Simulation summary

1. hexagonal Ti4Cr2SiC5 (P63/mmc): r²SCAN formation energy -0.70 eV per atom